DFT results

With r2SCAN+rVV10, we obtain for a film of orthorhombic hafnium disilicide (021) on cubic lead sulfide (111), fit 2 (remark: this method failed a lab check: work of separation) a work per unit area to separate the interface into two free surfaces of 0.442 J/m^2.
Calculations on a film of trigonal tellurium(10$\bar{1}$0) on hexagonal molybdenum ditelluride (0001), fit 2 with r2SCAN+rVV10 yield a work per unit area to separate the interface into two free surfaces of 0.272 J/m^2, a d$_{min}$ (film–substrate) of 3.56 Å and a potential step due to the interface dipole of 0.0335 eV.
Calculations on a film of hexagonal lanthanum bromide (10$\bar{1}$0) on tetragonal AlInAs$_2$(100) [zincblende (110)] with r2SCAN+rVV10 yield a work per unit area to separate the interface into two free surfaces of 0.255 J/m^2, a d$_{min}$ (film–substrate) of 2.55 Å and a potential step due to the interface dipole of -0.455 eV.
Calculations on a film of cubic PrCd(100) on rhombohedral PtCoO$_2$(0001), fit 4 with r2SCAN+rVV10 yield a work per unit area to separate the interface into two free surfaces of 5.40 J/m^2, a d$_{min}$ (film–substrate) of 2.27 Å and a contact potential difference of -2.39 eV.